{"formula": "ordered CaCdSi0.75Ge0.25", "sg": "I4mm", "xc": "r²SCAN+D3(BJ)-ATM", "energy of mixing from CaCdGe and CaCdSi in the P4/nmm structure [meV/atom]": 0.058}